Compound  Symmetry  Case  Theory  Remark  Result
Ti3NbCN3  R3m  -  DFT-LDA  doubtful: it includes the strain energy of another functional's geometry  energy of formation -1.75 eV/atom
O12WY6  #148  -  DFT (PBEsol)  -  highest zone-centre vibration of the computed cell 782.3 cm⁻¹
CuGe4SSe4  #160  -  WC  -  density of states within about 0.2 eV of the Fermi level 0.339 states/eV per atom
AlGa3N4  #25  -  SevenNet-0 (machine-learned potential)  -  lowest optical phonon at the zone centre (negative if imaginary) 141.1 cm⁻¹
antiperovskite OPbSr3  -  ε_biax = +2% in the (110) plane, all other strains zero  AM05  -  lowest optical phonon at the zone centre (negative if imaginary) 60.39 cm⁻¹
Hf2TiRu3Fe3Si3  Imm2  -  B1WC  -  theoretical band gap 1.39 eV
Bi2STe  #160  -  DFT-LDA  doubtful: it includes the strain energy of another functional's geometry  energy of formation -0.13 eV/atom
Cs5CuO2Te  P4/mmm  at 1 GPa  DFT (PBEsol)  doubtful  static permittivity 10.8